DFT results

Within r²SCAN, an In atom (bonded to 4 O and 1 H; to 5 O without the defect; 1.96 Å from the defect) at an O vacancy holding two H (charge +2; as one H on metal and a hydroxyl; the missing O was bonded to 3 In and 1 Zn; nearest metals In at 2.1 Å, In at 2.1 Å, In at 2.6 Å, Zn at 2.7 Å and In at 3.6 Å) in amorphous In-Ga-Zn oxide (In:Ga:Zn = 5:1:3) (remark: not checked against measurements; a learned potential made the glass; includes a lasting rearrangement of the glass; without the cell's charged background, about 0.2 eV higher per unit of positive charge; with the core hole its sign may differ) is found to have an initial-state In 1s core-level shift (CLS) from the mean In binding energy in the defect-free film of 0.59 eV and an In 1s binding energy shift without final-state effects, relative to the same atom in the absence of the defect of 0.34 eV.